DFT results

At the r2SCAN meta-GGA level, an O atom (bonded to 1 In, 2 Ga and 1 Zn; 2.99 Å from the defect) at an O vacancy holding one H (charge +1; as H on metal; the missing O was bonded to 3 Ga; nearest metals Ga at 1.6 Å, Ga at 2.1 Å, Ga at 2.7 Å, Ga at 2.8 Å and In at 3.3 Å) in amorphous InGaZnO₄ cooled from the melt at 3 K/ps (remark: such values missed their lab check; a learned potential made the glass; includes a lasting rearrangement of the glass) shows a ¹⁷O C_Q of -2.42 MHz and an asymmetry η_Q of the quadrupole coupling tensor of 0.82.

At the LAK on r2SCAN geometries level, an O atom (bonded to 1 In, 1 Ga and 2 Zn at 1.83 to 2.31 Å) in amorphous indium gallium zinc oxide with an atomic ratio of In:Ga:Zn = 5:1:3 (undefected host, quenched structure no. 4) (remark: such values missed their lab check; a learned potential made the glass) shows a ¹⁷O C_Q of 2.48 MHz.